Calculated properties

cubic Mo (Im-3m), complex of an interstitial H atom and a substitutional S_Mo defect, 108-site cell, 2.95 Å separation, no common host neighbours, H with 4 Mo neighbours
functional: r²SCAN
change in relaxation volume upon pair formation: 0.8 Å3
maximum displacement d_max of the host atoms: 0.12 Å
H Bader charge: -0.54 e
shortest H-Mo interatomic distance: 1.81 Å
S Bader charge: -1.02 e
shortest S-Mo interatomic distance: 2.49 Å

cubic Cu (Fm-3m), complex of two tungsten atoms replacing two copper atoms, 108-site supercell, pair separation 3.64 Å, lattice-site separation 3.57 Å, 4 common host neighbors
functional: r²SCAN
change in relaxation volume upon pair formation: 0.1 Å3
maximum displacement d_max of the host atoms: 0.05 Å
W Bader charge: 0.58 e
shortest W-Cu interatomic distance: 2.55 Å
off-center displacement of W: 0.03 Å